## cubic NbCo₂Zn in Fm3̄m, No. 225, (001) plane strained biaxially by +1.2%
HSE06 results
remark: doubtful; without LO-TO splitting
top zone-centre optical mode: 232 cm^-1

## tetragonal LaPdMnGe₂ in I4̄m2, No. 119, (110) plane strained biaxially by +1%
SevenNet-0 (machine-learned potential) results
remark: without LO-TO splitting
top zone-centre optical mode: 177 cm^-1

## Ge2SSe2Te in P3m1
rVV10 results
remark: without LO-TO splitting
top zone-centre optical mode: 315 cm^-1

## trigonal In₂GaN₃ in P3̄m1, No. 164, +0.75% strain applied along the [0001] axis
r2SCAN results
remark: without LO-TO splitting
top zone-centre optical mode: 581 cm^-1

## rhombohedral In₂Al₃As₄Bi in R3m, No. 160
r2SCAN results
remark: without LO-TO splitting
top zone-centre optical mode: 371 cm^-1

## monoclinic ordered AgIn₀.₅Ga₀.₅F₃ in C2/m, No. 12
HSE06 results
remark: without LO-TO splitting
top zone-centre optical mode: 526 cm^-1

## cubic Lu₃YO in Pm3̄m, No. 221, 0.5 GPa
HSE12s results
remark: without LO-TO splitting
top zone-centre optical mode: 213 cm^-1

## monoclinic Li₂HgSiS₃Se in Cm, No. 8
r2SCAN results
remark: without LO-TO splitting
top zone-centre optical mode: 522 cm^-1

## SbN9 in R-3, at 6 GPa
r2SCAN+D3(BJ) results
remark: without LO-TO splitting
top zone-centre optical mode: 2240 cm^-1

## orthorhombic ordered HfSn₀.₅Si₀.₅O₄ in Cmm2, No. 35
BEEF-vdW results
remark: without LO-TO splitting
top zone-centre optical mode: 791 cm^-1

## trigonal Be₃Zn₃S₅Se in P3m1, No. 156, +2% biaxial strain in (0001), no Poisson relaxation
r2SCAN results
remark: without LO-TO splitting
top zone-centre optical mode: 616 cm^-1

## tetragonal Ag₂ZnSnTe₄ in I4̄, No. 82
PBEsol results
remark: without LO-TO splitting
top zone-centre optical mode: 178 cm^-1